Computed values

## monoclinic ordered Sn$_{0.25}$Si$_{0.75}$O$_{2}$ (C2/m), -0.5% (100) biaxial strain
WC results
hole mass (harmonic mean over directions): 1.356 m_e
energy relative to the unstrained cell: 0.692 meV/atom
mean in-plane stress, positive in tension: -2.409 GPa

## rock-salt AgBr (Fm-3m), -1% biaxial strain in the (111) plane
r²SCAN results
remark: doubtful
hole mass (harmonic mean over directions): 0.569 m_e
experiment: unstrained AgBr (Fm-3m): hole mass 0.79 m_e (single crystal, polaron mass; one of two values from band anisotropy, cyclotron resonance)

## Ge2SiN4 (Cc), -1.5% biaxial strain in the (100) plane
LDA results
remark: doubtful
hole mass (harmonic mean over directions): 1.216 m_e

## orthorhombic Pb$_{3}$Cl$_{5}$Br (Cmc2$_{1}$), at a pressure of 4.5 GPa
LDA results
remark: doubtful
hole mass (harmonic mean over directions): 2.634 m_e

## wurtz-stannite Cu$_{2}$MgSiSe$_{4}$, -4.5% axial strain in the [100] direction
r²SCAN results
hole mass (harmonic mean over directions): 0.542 m_e
energy relative to the unstrained cell: 10.33 meV/atom
uniaxial stress, positive in tension: -3.272 GPa

## monoclinic ordered Cd$_{0.75}$Zn$_{0.25}$S$_{0.75}$Se$_{0.25}$ (Pm), +2.25% axial strain in the [010] direction
r²SCAN results
hole mass (harmonic mean over directions): 0.424 m_e
energy relative to the unstrained cell: 1.878 meV/atom
uniaxial stress, positive in tension: 1.163 GPa

## ordered Zr$_{0.25}$Ti$_{0.75}$S$_{2}$, 2D form
PBE results
remark: doubtful: the gap is so narrow that the bands may be inverted
hole mass (harmonic mean over directions): 0.163 m_e

## Na2InClBr2 (P3m1)
PBEsol results
remark: doubtful
hole mass (harmonic mean over directions): 1.792 m_e

## K4BePAs (R3m), +3.38% shear strain between [1-100] and [0001]
RPBE+D3 results
remark: doubtful
hole mass (harmonic mean over directions): 2.819 m_e

## Sn3GeSi2N8 (Pm), -1.2% biaxial strain in the (001) plane
PBEsol results
remark: doubtful
hole mass (harmonic mean over directions): 1.422 m_e

## Li2Cu2NCl (Immm), +0.5% biaxial strain in the (010) plane
PBE results
hole mass (harmonic mean over directions): 1.464 m_e

## tetragonal TiSnBa$_{2}$O$_{6}$ (P4mm), [001]–[100] shear strain: +1.5%
r²SCAN results
remark: doubtful
hole mass (harmonic mean over directions): 1.159 m_e

## monoclinic ordered Ti$_{0.5}$Zr$_{0.5}$O$_{2}$ (Pc)
PBE+U results
remark: doubtful
hole mass (harmonic mean over directions): 2.946 m_e

## monoclinic ordered Hf$_{0.5}$Zr$_{0.5}$O$_{2}$ (Pc), +0.5% axial strain in the [001] direction
PBE results
hole mass (harmonic mean over directions): 1.892 m_e
energy relative to the unstrained cell: 0.189 meV/atom
uniaxial stress, positive in tension: 1.342 GPa

## anatase-type tin dioxide
vdW-DF results
hole mass (harmonic mean over directions): 4.572 m_e

## tetragonal Sn$_{2}$HfPb$_{3}$O$_{9}$ (P4/mmm)
PBE results
hole mass (harmonic mean over directions): 1.636 m_e

## trigonal lutetium scandate (P3m1)
WC results
hole mass (harmonic mean over directions): 0.819 m_e

## orthorhombic Sn$_{2}$MgO$_{5}$ (Cmcm), at a pressure of 5 GPa
PBEsol results
remark: doubtful
hole mass (harmonic mean over directions): 1.397 m_e

## monoclinic ordered Ba$_{0.5}$Sr$_{0.5}$Hf$_{0.5}$Zr$_{0.5}$O$_{3}$ (P2/m), at a pressure of 2 GPa
r²SCAN results
hole mass (harmonic mean over directions): 1.269 m_e

## zinc-blende GeC (F-43m)
GFN1-xTB (tight binding) results
hole mass (harmonic mean over directions): 0.433 m_e

## LiAg2SbI6 (P4/m)
PBE results
remark: doubtful: the gap is so narrow that the bands may be inverted
hole mass (harmonic mean over directions): 0.050 m_e

## trigonal SnZrS$_{2}$Se$_{2}$ (P3m1), -1% axial strain in the [1-100] direction
PBE+D3(BJ) results
hole mass (harmonic mean over directions): 0.303 m_e
energy relative to the unstrained cell: 0.853 meV/atom
uniaxial stress, positive in tension: -1.126 GPa

## monoclinic CaCdMg$_{2}$Se$_{4}$ (Cm), +3% (001) biaxial strain
PBE+D3(BJ) results
hole mass (harmonic mean over directions): 0.737 m_e

## Ba3Sc2O6 (I4/mmm)
PBEsol results
hole mass (harmonic mean over directions): 1.369 m_e
shear modulus (Hill average): 47.94 GPa
Young's modulus (Hill average): 124.5 GPa
elastic constant C11: 159.3 GPa
elastic constant C12: 97.30 GPa

## SrO2 (I4/mmm)
rSCAN results
hole mass (harmonic mean over directions): 2.382 m_e

## monoclinic ordered Sn$_{0.25}$Ge$_{0.75}$Se (Pm), +3% biaxial (001) strain at constant perpendicular cell length
rev-vdW-DF2 results
hole mass (harmonic mean over directions): 0.593 m_e
energy relative to the unstrained cell: 11.01 meV/atom
mean in-plane stress, positive in tension: 2.292 GPa

## hexagonal ordered Sn$_{0.5}$Si$_{0.5}$C (P6$_{3}$mc)
PBE results
hole mass (harmonic mean over directions): 0.485 m_e

## SnPtS4 (P2/m)
GLLB-SC results
hole mass (harmonic mean over directions): 0.535 m_e

## monoclinic ordered WS$_{1.25}$Te$_{0.75}$ (Pm)
LDA results
remark: doubtful: the gap is so narrow that the bands may be inverted
hole mass (harmonic mean over directions): 1.356 m_e

## ZrHf3O8 (P2/m), on the lattice of ZrTi3O8
vdW-DF-cx results
remark: doubtful
hole mass (harmonic mean over directions): 3.089 m_e

## cubic barium zirconate, +2.25% axial strain in the [001] direction
PBEsol results
remark: doubtful
hole mass (harmonic mean over directions): 1.221 m_e

## Pb3HfZrTiO9 (P3m1)
PBE results
hole mass (harmonic mean over directions): 0.709 m_e